triclinic NaHAt (P1̄, no. 2) by r2SCAN+rVV10 → mean net atomic charge of Na from Bader analysis 0.86 e, mean net atomic charge of H from Bader analysis -0.03 e, mean net atomic charge of At from Bader analysis -0.83 e
Pb2Mn2O5 (Pnma) by HSE06 hybrid DFT → calculated smallest direct band-gap energy Eg,dir 1.74 eV, calculated SOC-corrected band gap 1.74 eV
monoclinic barium orthogermanate (Ba₂GeO₄) (P2₁/c, no. 14) by r2SCAN meta-GGA → r2SCAN band gap without spin-orbit coupling 4.14 eV
tetragonal MgCu₃ (I4/mmm, no. 139) by r2SCAN meta-GGA → spectral width of the hyperbolic regime 0.00 eV, average imaginary part of the interband relative permittivity (800–2500 nm) 15